First-principles data

r2SCAN+rVV10 gives a Pb-for-Mo substitution (Pb_Mo) in molybdenite (MoS₂) (P6₃/mmc, No. 194) a shortest Pb–S separation, defect charge -1 of 2.57 angstrom, a displacement of Pb from the lattice site in charge state -1 of 0.06 angstrom, a shortest Pb–S separation, defect charge -2 of 2.57 angstrom and a displacement of Pb from the lattice site in charge state -2 of 0.09 angstrom.
DFT-HSE06 gives W-site Pb in free-standing 2H-WS₂ single layer (remark: the same atoms are lower as another defect; such sites, shapes and spins missed their lab check) a distance from Pb to the nearest S atom, charge state q = +1 of 2.60 angstrom, a Bader charge on Pb (q = +1) of 1.21 e, a distance from Pb to the nearest S atom, charge state q = 0 of 2.60 angstrom, a Bader charge on Pb (q = 0) of 1.18 e, a spin magnetic moment per supercell, charge state -1 of 1 Bohr magnetons and a distance from Pb to the nearest S atom, charge state q = -1 of 2.58 angstrom.